DFT results

## Ga-doped tetragonal (P42/nmc) Hf0.5Zr0.5O2 with Ga on 6.25% of cation sites and compensating vacancies on 1.56% of O sites, unstressed, disorder represented by a single Hf15Zr15Ga2O63 quasirandom cell
r2SCAN+rVV10 results
remark: not checked against measurements
Hill-averaged bulk modulus: 161 GPa
Hill-averaged shear modulus: 52 GPa

## three-coordinated Si dangling-bond site (all three neighbours Si) near the interface of Hf0.5Zr0.5O2/SiO2 on a Si(001) substrate, 0.6 Å inside the Si from interface 1, where its top (001) surface meets SiO2
HSE06 results
remark: one site in one model; this method missed its lab check
Fermi contact coupling of 29Si at the atom carrying the most spin, charge state 0: -263.7 MHz

## clean Si-Co-Si trilayer-terminated CoSi2(111), C atom (bonded to F and 2 C; one of 2 alike) of intact adsorbed hexafluorobutadiene, adsorbed at an areal density of 0.91/nm²
RPBE ΔSCF on r2SCAN+rVV10 geometries results
remark: not checked against measurements; at best metastable, as a reacted form is lower
core-level C 1s binding-energy shift (relative to C bonded to 2 C and F in gaseous C4F6, after adding the adsorbate-free surface's work function): -2.72 eV

## O atom loss from gaseous SbOBr to form SbBr
B2GP-PLYP-D3(BJ)//ωB97X-D3(BJ) results
remark: not checked against measurements
bond strength (BDE, 0 K): 4.47 eV